Simulation summary

Q: What does r2SCAN give for V_Pd[0] (14-fold site) in Pd5Cu5B2 (space group F-43m) (24-atom cell, μ_i = μ_i(pure element))?
A: The defect formation enthalpy ΔH_f is 2.06 eV.

Task: estimate the r²SCAN+D3(BJ) result for a free-standing 2D crystal of 6H-PbI2 (space group P3m1) (thickness 1 layer).
Answer: average distance from each atom to its closest neighbor 3.246 Å, vertical height h between the lowest and highest atoms 3.765 Å and cell parameter a 4.580 Å

Task: estimate the OFR2 result for the (10-11) surface of RuIr2Si2 (space group P-3m1) (11.4 Å film).
Answer: N(E) within ~0.2 eV of E_F 0.602 states/eV per atom

Task: estimate the SCAN+rVV10 result for a (11-20)-oriented KN3 surface (space group R-3m) (4.1 Å thin film).
Answer: EA 0.78 eV

Q: What does HSE06 give for Sr2GeS4 (space group Fddd)?
A: The calculated density is 3.192 g/cc, the average distance from each atom to its closest neighbor is 2.433 Å, the cell parameter a is 7.818 Å, the b-axis length is 12.55 Å, the lattice parameter c is 15.96 Å and the avg. distance from Sr to its 6 NNs is 3.017 Å.
Measurements on Sr2GeS4 (monoclinic, P21/m) find a density of 3.51 g/cm³.

Task: estimate the r2SCAN result for Pd3Ge (space group Pnma).
Answer: formation energy from the elements -0.44 eV atom⁻¹

Task: estimate the r2SCAN result for Ir_In[0] in IrZnIn2 (space group P6_3/mmc) (32-atom cell, μ_i = μ_i(pure element)).
Answer: defect formation enthalpy ΔH_f 0.49 eV

Q: What does PBEsol give for Ir_Zn[0] in Mg2Ir5ZnB2 (space group P4/mbm) (40-atom supercell)?
A: The N(E) within ~0.4 eV of E_F is 0.421 states/eV per atom.